First-principles data

formula	system	functional	density of states within about 0.2 eV of the Fermi level [states/eV per atom]
Zn2Mg2Ca3	thin film exposing the (100) face, thickness ≈ 11 Å, indices referred to the ordered cell	LDA	0.872